At the r²SCAN level, HfTaCu in P4/nmm, #129 shows a C33 of 225.7 GPa, a C44 of 68.83 GPa, a VRH Poisson's ratio of 0.326, an aggregate compressional wave velocity V_P of 4.123 km/s, an aggregate shear-wave velocity V_S of 2.094 km/s and a θ_D from elastic constants of 271.0 K.